{"compound": "Ag6Si", "space_group": "P4/mmm", "method": "BEEF-vdW", "lowest optical phonon at the zone centre (negative if imaginary) [cm⁻¹]": 71.62}
{"compound": "ZrBi3LiNa2S8", "space_group": "C2/m", "method": "r2SCAN", "remark": "doubtful", "hole mass (harmonic mean over directions) [m_e]": 0.519}
{"compound": "PdNiBaP4", "space_group": "I-4m2", "system": "uniaxial strain ε = -0.5% along [100]", "method": "PBEsol+DMFT", "largest lasting moment of a d shell in the paramagnet [μB]": 0.068, "largest instantaneous moment of a d shell [μB]": 0.978, "mass enhancement of the quasiparticles": 1.112}
{"compound": "Ga4Sb4P5As3", "space_group": "Pmm2", "method": "GAM", "remark": "doubtful: it relaxed to a cell whose proportions differ from the given one's by over 8%", "volume [Å³/atom]": 25}